Calculated properties

At the r²SCAN level, the (30-31) surface of BaTaS3 (P63/mmc) shows a specific surface energy of 0.43 J m⁻².
At the r²SCAN level, a (130) slab of Sn2Mg5Sr (#71) shows a specific surface energy of 0.67 J m⁻².
At the r²SCAN level, a (111) slab of ZnRh4Si2 (#123) shows a specific surface energy of 2.02 J m⁻².
According to r²SCAN+rVV10, a (100) slab of Pd3Ge2 (#63) has a specific surface energy of 1.41 J m⁻².
According to r²SCAN, a (221) slab of CdMn (#221) (remark: perhaps lowered by a distortion) has a specific surface energy of 1.14 J m⁻².
At the r²SCAN level, a (10-12) slab of W2ScCsO8 (#164) shows a specific surface energy of 0.31 J m⁻².
According to r²SCAN, a (121) slab of GaFeMgO4 (#74) (remark: may be polar) has a specific surface energy of 1.50 J m⁻².
At the r²SCAN level, a (101) slab of Bi2ZnSr (#139) shows a specific surface energy of 0.43 J m⁻².
At the r²SCAN+rVV10 level, a (110) slab of antifluorite dilithium telluride (#225) shows a specific surface energy of 0.44 J m⁻².
According to r²SCAN, a (0001) slab of SrBON (#167) has a specific surface energy of 0.96 J m⁻².
According to r²SCAN, a (210) slab of double perovskite barium ytterbium niobate has a specific surface energy of 1.26 J m⁻².
According to r²SCAN, a (01-15) slab of Ag15Sr2Na2 (#166) has a specific surface energy of 0.81 J m⁻².
At the r²SCAN level, a (101) slab of TiScN2 (#12) shows a specific surface energy of 1.45 J m⁻².
At the r²SCAN+rVV10 level, the (010) surface of AuSbTe (C2/c) shows a specific surface energy of 0.41 J m⁻².
According to r²SCAN, a (211) slab of antifluorite dipotassium monoxide (#225) has a specific surface energy of 0.41 J m⁻².
According to r²SCAN, the (101) surface of Zr2Al3 (Fdd2) has a specific surface energy of 1.87 J m⁻².
According to r²SCAN, a (11-20) slab of Be2Re (#194) has a specific surface energy of 3.09 J m⁻².
At the r²SCAN level, the (100) surface of SrTe2 (I4/mcm) shows a specific surface energy of 0.44 J m⁻².
According to r²SCAN, a (001) slab of Nb4ZrSr2O9 (#123) has a specific surface energy of 1.16 J m⁻².
At the GGA-PBEsol level, the (001) surface of tetragonal PbTiO3 (P4mm) shows a specific surface energy of 0.65 J m⁻².
According to r²SCAN+rVV10, a (021) slab of ScGeTe4 (#36) has a specific surface energy of 0.24 J m⁻².
At the r²SCAN+rVV10 level, a (11-2) slab of Pd13Ge2 (#2) shows a specific surface energy of 1.70 J m⁻².
At the r²SCAN level, a (24-1) slab of mercury(I) tungstate (#15) shows a specific surface energy of 0.32 J m⁻².
At the r²SCAN level, a (01-12) slab of TmInB2O6 (#148) shows a specific surface energy of 1.18 J m⁻².
According to r²SCAN+rVV10, a (100) slab of BiGa2As (#115) has a specific surface energy of 0.59 J m⁻².
According to r²SCAN, a (331) slab of Zn3MgS4 (#215) has a specific surface energy of 0.77 J m⁻².
According to r²SCAN, the (2-1-13) surface of Ag3SnTe3 (R-3) has a specific surface energy of 0.19 J m⁻².
According to r²SCAN, a (111) slab of GaNb5Sb2 (#140) has a specific surface energy of 1.84 J m⁻².
At the r²SCAN level, a (001) slab of NiCoSi (#62) shows a specific surface energy of 2.23 J m⁻².
According to r²SCAN, a (110) slab of SnCrCuS4 (#91) has a specific surface energy of 0.66 J m⁻².
According to r²SCAN+rVV10, the (001) surface of Pr2Ga (Pnma) has a specific surface energy of 1.06 J m⁻².
At the GGA-PBEsol level, a (01-12) slab of TaHfN (#156) shows a specific surface energy of 2.83 J m⁻².